Crystal, System, Functional, Remark, ²H NMR quadrupolar coupling parameter C_Q [MHz], EFG asymmetry parameter η
amorphous 1:1:2 indium-gallium-zinc oxide, "H atom (neighbours In at 1.81 Å (which has 3 O), Zn at 1.82 Å (3 O); nearest O at 2.92 and 2.96 Å) at an O vacancy holding one H (charge +1; as H on metal; the missing O was bonded to 1 In, 1 Ga and 2 Zn; nearest metals In at 2.0 Å, Zn at 2.3 Å, Zn at 2.4 Å, Ga at 2.7 Å and Zn at 3.5 Å)", r2SCAN, "such values missed their lab check, which had only other elements; a learned potential made the glass; includes a lasting rearrangement of the glass", 0.050, 0.50
amorphous 3:1:2 indium-gallium-zinc oxide, "H atom (neighbours In at 1.85 Å (which has 4 O), In at 2.04 Å (5 O); nearest O at 2.71 and 2.75 Å) at an O vacancy holding two H (charge 0; as two H on metals; the missing O was bonded to 2 In, 1 Ga and 1 Zn; nearest metals In at 2.1 Å, In at 2.1 Å, Ga at 2.3 Å, Zn at 2.8 Å and Ga at 3.3 Å)", HSE06 on r2SCAN geometries, "such values missed their lab check, which had only other elements; a learned potential made the glass; includes a lasting rearrangement of the glass", 0.059, 0.19
amorphous 3:2:1 indium-gallium-zinc oxide, "H atom (neighbours In at 1.81 Å (which has 4 O), Zn at 1.92 Å (4 O); nearest O at 2.49 and 2.74 Å; H at 2.24 Å) at an O vacancy holding two H (charge 0; as two H on metals; the missing O was bonded to 2 In, 1 Ga and 1 Zn; nearest metals Zn at 1.9 Å, Ga at 2.1 Å, In at 2.5 Å, In at 3.1 Å and In at 3.6 Å)", HSE06 on r2SCAN geometries, "such values missed their lab check, which had only other elements; a learned potential made the glass", 0.066, 0.05
amorphous 2:1:1 indium-gallium-zinc oxide, "H atom (of a hydroxyl; nearest O at 0.969 and 2.43 Å; its O has In at 2.13 Å (which has 5 O), In at 2.27 Å (6 O)) at interstitial H (charge -1; as a hydroxyl; nearest metals In at 2.6 Å, In at 2.7 Å, Zn at 2.8 Å, Ga at 2.8 Å and Zn at 3.2 Å)", r2SCAN, "such values missed their lab check, which had only other elements; a learned potential made the glass; it may ionize in a larger cell; metals trap two of the electrons, and in HSE06 such forms are almost never as stable as charge +1", 0.295, 0.07
low-density amorphous InGaZnO4 (4.75 g/cm³), "H atom (neighbours Ga at 1.53 Å (which has 3 O); nearest O at 2.75 and 2.85 Å) at an O vacancy holding one H (charge -1; as H on metal; the missing O was bonded to 1 In, 1 Ga and 1 Zn; nearest metals In at 2.0 Å, Zn at 2.0 Å, Ga at 2.0 Å, Ga at 3.0 Å and Zn at 3.7 Å)", r2SCAN, "such values missed their lab check, which had only other elements; a learned potential made the glass; it may ionize in a larger cell; metals trap two of the electrons, and in HSE06 such forms are almost never as stable as charge +1", 0.084, 0.05
amorphous InZnO_x (In/Zn = 1/2), "H atom (neighbours Zn at 1.63 Å (which has 3 O), Zn at 1.84 Å (4 O); nearest O at 2.54 and 2.68 Å) at interstitial H (charge -1; as H on metal; nearest metals Zn at 1.6 Å, Zn at 1.8 Å, Zn at 2.3 Å, Zn at 3.1 Å and In at 3.3 Å)", LAK on r2SCAN geometries, "such values missed their lab check, which had only other elements; a learned potential made the glass; usually not the lowest form at this charge; includes a lasting rearrangement of the glass", 0.053, 0.35
amorphous In-Ga-Zn oxide (In:Ga:Zn = 2:2:1), "H atom (of a hydroxyl; nearest O at 0.985 and 1.85 Å; its O has Zn at 1.99 Å (which has 4 O), In at 2.12 Å (6 O), In at 2.55 Å (6 O)) at interstitial H (charge +1; as a hydroxyl; nearest metals Zn at 2.5 Å, Zn at 2.7 Å, Ga at 2.8 Å, In at 2.8 Å and In at 2.9 Å)", HSE06 on r2SCAN geometries, "such values missed their lab check, which had only other elements; a learned potential made the glass", 0.236, 0.04
amorphous 5:1:3 indium-gallium-zinc oxide, "H atom (neighbours Zn at 1.65 Å (which has 3 O), Zn at 1.65 Å (3 O); nearest O at 2.65 and 3.00 Å) at an O vacancy holding one H (charge -1; as H on metal; the missing O was bonded to 1 Ga and 2 Zn; nearest metals Zn at 2.0 Å, Zn at 2.0 Å, Ga at 2.1 Å, In at 2.6 Å and Ga at 3.3 Å)", r2SCAN, "such values missed their lab check, which had only other elements; a learned potential made the glass; metals trap two of the electrons, and in HSE06 such forms are almost never as stable as charge +1", 0.086, 0.13
amorphous 2:1:2 indium-gallium-zinc oxide, "H atom (neighbours In at 1.73 Å (which has 4 O); nearest O at 2.37 and 2.69 Å) at an O vacancy holding two H (charge 0; as two H on metals; the missing O was bonded to 1 In, 1 Ga and 2 Zn; nearest metals Zn at 2.0 Å, Zn at 2.0 Å, Ga at 2.5 Å, In at 2.8 Å and Zn at 3.1 Å)", LAK on r2SCAN geometries, "such values missed their lab check, which had only other elements; a learned potential made the glass; includes a lasting rearrangement of the glass", 0.062, 0.08
amorphous InZnO_x (In/Zn = 2/1), "H atom (neighbours In at 1.81 Å (which has 5 O), In at 2.02 Å (5 O); nearest O at 2.40 and 2.48 Å) at an O vacancy holding two H (charge 0; as two H on metals; the missing O was bonded to 4 In; nearest metals In at 2.1 Å, In at 2.2 Å, In at 2.7 Å, In at 3.0 Å and In at 3.5 Å)", HSE06 on r2SCAN geometries, "such values missed their lab check, which had only other elements; a learned potential made the glass; the structure isn't a minimum in HSE06", 0.047, 0.44
amorphous 5:1:6 indium-gallium-zinc oxide, "H atom (neighbours Ga at 1.61 Å (which has 3 O), Zn at 1.72 Å (3 O); nearest O at 2.68 and 2.80 Å) at an O vacancy holding two H (charge 0; as two H on metals; the missing O was bonded to 1 In, 1 Ga and 1 Zn; nearest metals Zn at 1.9 Å, Ga at 1.9 Å, In at 2.3 Å, Zn at 3.4 Å and Zn at 3.5 Å)", r2SCAN, "such values missed their lab check, which had only other elements; a learned potential made the glass", 0.084, 0.19
amorphous 2:3:1 indium-gallium-zinc oxide, "H atom (of a hydroxyl; nearest O at 1.000 and 1.71 Å; its O has Ga at 1.85 Å (which has 4 O), In at 2.21 Å (6 O)) at interstitial H (charge +1; as a hydroxyl; nearest metals Ga at 2.4 Å, In at 2.6 Å, In at 2.9 Å, Zn at 3.0 Å and Ga at 3.1 Å)", r2SCAN, "such values missed their lab check, which had only other elements; a learned potential made the glass; includes a lasting rearrangement of the glass", 0.192, 0.14
amorphous 10:1:1 indium-gallium-zinc oxide, "H atom (neighbours In at 1.85 Å (which has 3 O), In at 1.95 Å (4 O); nearest O at 2.51 and 2.51 Å) at an O vacancy holding two H (charge 0; as two H on metals; the missing O was bonded to 3 In; nearest metals In at 1.7 Å, In at 2.3 Å, In at 2.3 Å, In at 3.1 Å and In at 3.6 Å)", LAK on r2SCAN geometries, "such values missed their lab check, which had only other elements; a learned potential made the glass", 0.050, 0.23
amorphous 4:2:3 indium-gallium-zinc oxide, "H atom (of a hydroxyl; nearest O at 1.017 and 1.51 Å; its O has Zn at 1.94 Å (which has 5 O), In at 2.11 Å (5 O)) at interstitial H (charge +1; as a hydroxyl; nearest metals Zn at 2.3 Å, In at 2.4 Å, Ga at 2.5 Å, Zn at 2.7 Å and In at 3.0 Å)", HSE06 on r2SCAN geometries, "such values missed their lab check, which had only other elements; a learned potential made the glass; includes a lasting rearrangement of the glass", 0.152, 0.15
amorphous 4:1:1 indium-gallium-zinc oxide, "H atom (neighbours In at 1.84 Å (which has 4 O), In at 1.94 Å (4 O); nearest O at 2.47 and 2.66 Å) at an O vacancy holding two H (charge 0; as two H on metals; the missing O was bonded to 4 In; nearest metals In at 2.2 Å, In at 2.2 Å, In at 2.2 Å, In at 2.3 Å and In at 3.7 Å)", LAK on r2SCAN geometries, "such values missed their lab check, which had only other elements; a learned potential made the glass; includes a lasting rearrangement of the glass", 0.069, 0.29
amorphous InZnO_x (In/Zn = 1/1), "H atom (of a hydroxyl; nearest O at 0.976 and 2.06 Å; its O has Zn at 1.96 Å (which has 5 O), Zn at 2.05 Å (4 O), In at 2.25 Å (5 O)) at interstitial H (charge +1; as a hydroxyl; nearest metals Zn at 2.3 Å, Zn at 2.5 Å, In at 2.7 Å, Zn at 2.7 Å and In at 2.9 Å)", HSE06 on r2SCAN geometries, "such values missed their lab check, which had only other elements; a learned potential made the glass; includes a lasting rearrangement of the glass", 0.266, 0.03
amorphous InGaO_x (In/Ga = 1/1), "H atom (neighbours Ga at 1.65 Å (which has 3 O), In at 1.95 Å (5 O); nearest O at 2.52 and 2.61 Å) at an O vacancy holding two H (charge +2; as one H on metal and a hydroxyl; the missing O was bonded to 1 In and 2 Ga; nearest metals In at 2.0 Å, Ga at 2.2 Å, Ga at 2.2 Å, Ga at 3.2 Å and In at 3.3 Å)", r2SCAN, "such values missed their lab check, which had only other elements; a learned potential made the glass; the structure isn't a minimum in HSE06", 0.075, 0.21
amorphous GaZnO_x (Ga/Zn = 1/1), "H atom (of a hydroxyl; nearest O at 0.989 and 1.73 Å; its O has Ga at 1.90 Å (which has 4 O), Zn at 2.14 Å (4 O), Zn at 2.33 Å (4 O)) at interstitial H (charge +1; as a hydroxyl; nearest metals Ga at 2.4 Å, Ga at 2.6 Å, Zn at 2.6 Å, Zn at 2.6 Å and Zn at 2.6 Å)", r2SCAN, "such values missed their lab check, which had only other elements; a learned potential made the glass; includes a lasting rearrangement of the glass", 0.219, 0.02
amorphous In-Ga-Zn oxide (In:Ga:Zn = 1:1:4), "H atom (neighbours Zn at 1.65 Å (which has 3 O), Zn at 1.77 Å (4 O); nearest O at 2.55 and 2.66 Å) at an O vacancy holding one H (charge -1; as H on metal; the missing O was bonded to 4 Zn; nearest metals Zn at 1.9 Å, Zn at 2.1 Å, Zn at 2.1 Å, Zn at 2.8 Å and Zn at 3.0 Å)", HSE06 on r2SCAN geometries, "such values missed their lab check, which had only other elements; a learned potential made the glass; it may ionize in a larger cell; metals trap two of the electrons, and in HSE06 such forms are almost never as stable as charge +1", 0.053, 0.65
amorphous InGaO_x (In/Ga = 3/1), "H atom (of a hydroxyl; nearest O at 0.982 and 1.83 Å; its O has In at 2.15 Å (which has 5 O), In at 2.19 Å (5 O)) at interstitial H (charge -1; as a hydroxyl; nearest metals In at 2.7 Å, In at 2.7 Å, In at 2.7 Å, Ga at 2.8 Å and In at 3.2 Å)", HSE06 on r2SCAN geometries, "such values missed their lab check, which had only other elements; a learned potential made the glass; metals trap two of the electrons, and in HSE06 such forms are almost never as stable as charge +1; includes a lasting rearrangement of the glass", 0.242, 0.05
amorphous In-Ga oxide (In:Ga = 2:1), "H atom (neighbours In at 1.88 Å (which has 4 O), In at 1.92 Å (4 O); nearest O at 2.64 and 2.70 Å) at interstitial H (charge -1; as H on metal; nearest metals In at 1.9 Å, In at 1.9 Å, In at 2.8 Å, In at 3.0 Å and In at 3.3 Å)", HSE06 on r2SCAN geometries, "such values missed their lab check, which had only other elements; a learned potential made the glass; usually not the lowest form at this charge; includes a lasting rearrangement of the glass", 0.072, 0.08
amorphous InZnO_x (In/Zn = 1/3), "H atom (neighbours Zn at 1.71 Å (which has 5 O), Zn at 1.72 Å (4 O); nearest O at 2.33 and 2.62 Å) at interstitial H (charge -1; as H on metal; nearest metals Zn at 1.7 Å, Zn at 1.7 Å, In at 2.6 Å, Zn at 2.8 Å and Zn at 3.0 Å)", HSE06 on r2SCAN geometries, "such values missed their lab check, which had only other elements; a learned potential made the glass; usually not the lowest form at this charge; includes a lasting rearrangement of the glass", 0.066, 0.25
amorphous InGaO_x (In/Ga = 1/5), "H atom (neighbours Ga at 1.53 Å (which has 4 O); nearest O at 2.53 and 2.62 Å; H at 2.09 Å) at an O vacancy holding two H (charge 0; as two H on metals; the missing O was bonded to 3 Ga; nearest metals Ga at 2.0 Å, Ga at 2.0 Å, Ga at 2.5 Å, Ga at 3.2 Å and Ga at 3.6 Å)", LAK on r2SCAN geometries, "such values missed their lab check, which had only other elements; a learned potential made the glass", 0.092, 0.08
amorphous In2O3, "H atom (of a hydroxyl; nearest O at 0.988 and 1.68 Å; its O has In at 2.12 Å (which has 6 O), In at 2.31 Å (6 O)) at interstitial H (charge -1; as a hydroxyl; nearest metals In at 2.6 Å, In at 2.6 Å, In at 2.8 Å, In at 2.9 Å and In at 3.0 Å)", HSE06 on r2SCAN geometries, "such values missed their lab check, which had only other elements; a learned potential made the glass; it may ionize in a larger cell; metals trap two of the electrons, and in HSE06 such forms are almost never as stable as charge +1; includes a lasting rearrangement of the glass", 0.223, 0.01